Calculated properties

RhNb2 (space group I4/mcm, No. 140) / HSE06 hybrid DFT / computed bandgap energy: 0.00 eV
Sr2Li4AsPH2 (space group Amm2, No. 38) / DFT (PBEsol) / polycrystalline longitudinal sound velocity: 5.150 km s⁻¹ / transverse wave speed cT in a polycrystalline solid: 3.179 km s⁻¹ / elastic-constant Debye temperature TD: 411.9 K
Nb2ZrC3 (space group Immm, No. 71) / PET-OMAD-S (machine-learned potential) / V/N: 11.5 Å³ per atom
Sn2ZnMg3O8 (space group Imm2, No. 44), neutral interstitial Mg (Mg_i), 28-atom cell / DD-r2SCANH+SOC / computed max. energy gap near EF: 2.633 eV / computed gap between the highest occupied and lowest unoccupied levels: 2.633 eV
CoP2O7 (space group C2, No. 5) / DFT (PBEsol) / electronic density of states near the Fermi level (within about 0.4 eV): 0.385 states/eV per atom / electron spin polarization in an energy window around EF: -56.82 % / max. atomic spin moment ms: 0.619 μ_B
AlAuTi (space group I4mm, No. 107) / r2SCAN-L / electronic density of states near the Fermi level (within about 0.2 eV): 0.531 states/eV per atom / Fermi velocity averaged over the Fermi surface: 4.096 10⁵ m/s
V3Te (space group Pm-3n, No. 223), Se-for-Te substitution (Se_Te), 1 in 8 / MS-B86bl / electronic density of states near the Fermi level (within about 0.4 eV): 0.620 states/eV per atom
Fe3Ge (space group Fm-3m), (110) surface, 6.0 Å film / MGGAC / work function φ: 4.67 eV
CdSbO2Cl (space group P2_1/m, No. 11), (110) face, 13.2 Å film / SG4 / VBM depth below vacuum: 6.14 eV
Ru6V5Si (space group Cmmm, No. 65), neutral vacancy on the vanadium sublattice (v_V) (next to 8 Ru), 36-atom cell, from the pure elements / r2SCAN+SOC / formation enthalpy: 1.45 eV
Ti3Sr2BaO9 (space group P-3m1, No. 164), neutral vacancy on the O sublattice (V_O) (site 1 of 2), 30-atom cell / r2SCAN meta-GGA (remark: doubtful: the moment doesn't fit the electron count, so bands are partly filled on this k-mesh) / total magnetic moment per cell: 1.202 μ_B / max. atomic spin moment ms: 0.169 μ_B
Ba2CaBiO6 (space group R-3), neutral Ba vacancy, 30-atom cell, from the pure elements / TPSS (remark: doubtful: it includes the strain energy of another functional's geometry) / formation enthalpy: 9.59 eV
Al4CdAsP3S (space group Pm, No. 6) / r2SCAN meta-GGA / average distance from P to its 4 nearest neighbors: 2.390 Å / average distance from As to its 4 nearest neighbors: 2.450 Å
CdNa2GeO4 (space group I-4, No. 82) / r2SCAN meta-GGA / elastic-constant Debye temperature TD: 309.3 K
Al2CuAgSe4 (space group I-42m, No. 121), (100) face, 11.2 Å film / HISS+SOC / electron affinity χ: 4.79 eV
In4MnCaSe8 (space group R3m, No. 160), Ga-for-In substitution (Ga_In) (6-fold site), 1 in 8 / rMS-RPBEl (remark: doubtful: it includes the strain energy of another functional's geometry) / substitutional energy: 0.36 eV
AlIn5As3Sb3 (space group P3m1, No. 156), neutral vacancy on the As sublattice (V_As) (site 2 of 3), 36-atom cell / r2SCAN meta-GGA / mean outward displacement of first-shell atoms from the defect site: -0.379 Å / largest displacement of a host atom: 1.017 Å
B2 ruthenium monoaluminide, Gd-for-Ru substitution (Gd_Ru), 12.5% Gd / HISS / electronic density of states near the Fermi level (within about 0.4 eV): 0.272 states/eV per atom / electron spin polarization in an energy window around EF: 5.54 % / total magnetic moment per cell: 7.091 μ_B / max. atomic spin moment ms: 7.187 μ_B
AlCo2Mo (space group P4/mmm, No. 123), neutral vacancy on the Al sublattice (V_Al), 32-atom cell / HSE06 hybrid DFT / electronic density of states near the Fermi level (within about 0.4 eV): 0.359 states/eV per atom
MnCo2Ge (space group Fm-3m), Au substituting for Ge, 1 in 8 / SevenNet-0 (machine-learned potential) / substitutional energy: 1.73 eV
Zr4CoPd (space group P4/mcc), neutral Co-on-Pd antisite, 24-atom cell, from the pure elements / r2SCAN meta-GGA / formation enthalpy: 1.24 eV
Ta2NbV2C5 (space group R3m, No. 160) / AM05 / electronic density of states near the Fermi level (within about 0.4 eV): 0.453 states/eV per atom
PtCaGe (space group P2_1/c, No. 14), (001) face, 10.5 Å film / DFT (PBEsol) / electronic density of states near the Fermi level (within about 0.2 eV): 0.598 states/eV per atom
Cu2InAlO4 (space group Imm2), Ga substituting for In, 1 in 4 / r2SCAN meta-GGA / lattice constant a: 3.022 Å / length of lattice vector b: 22.75 Å / c: 5.319 Å / mean dopant-site bond length (CN = 6): 2.020 Å / relative change in mean atomic volume: -2.806 %
LiH3O2 (space group C2/m, No. 12), neutral vacancy on the H sublattice (V_H) (site 1 of 2), 48-atom cell / HSE06+D3 / mean outward displacement of first-shell atoms from the defect site: 0.115 Å / largest displacement of a host atom: 1.538 Å
Au3MnLa2Ge4 (space group P-4m2, No. 115), neutral antisite Ge on the Au sublattice (Ge_Au) (4-fold site), 30-atom cell / r2SCAN meta-GGA / electronic density of states near the Fermi level (within about 0.4 eV): 0.406 states/eV per atom / electron spin polarization in an energy window around EF: -19.98 % / total magnetic moment per cell: 12.45 μ_B / max. atomic spin moment ms: 4.056 μ_B
Sc2MgSi2 (space group P4/mbm, No. 127), Y-for-Sc substitution (Y_Sc), 1 in 12 / r2SCAN meta-GGA / lattice constant a: 6.915 Å / c: 3.954 Å / mean dopant-site bond length (CN = 6): 2.910 Å / relative change in mean atomic volume: 1.447 %
TaRhNiZn (space group I-4m2) / PET-OMat-S (machine-learned potential) / Hill shear modulus: 65.10 GPa / Hill-averaged Young's modulus: 176.1 GPa / stiffness matrix element C11: 232.9 GPa / stiffness matrix element C12: 193.0 GPa / stiffness matrix element C13: 159.9 GPa / stiffness matrix element C33: 299.9 GPa
ZnNa2O2 (space group P2_1/c, No. 14), neutral vacancy on the Na sublattice (V_Na) (site 2 of 2), 40-atom cell / r2SCAN meta-GGA / total magnetic moment per cell: 0.934 μ_B / max. atomic spin moment ms: 0.083 μ_B
AlIn2As2Sb (space group C2/m, No. 12) / r2SCAN meta-GGA / V/N: 23.0 Å³ per atom
ordered Cs0.5Na0.5C (space group Pbcm, No. 57), neutral vacancy on the Na sublattice (V_Na), 32-atom cell, from the pure elements / r2SCAN+D3(BJ) / formation enthalpy: 3.62 eV
InPt6Nb (space group P4/mmm, No. 123) / GAM / electronic density of states near the Fermi level (within about 0.4 eV): 0.392 states/eV per atom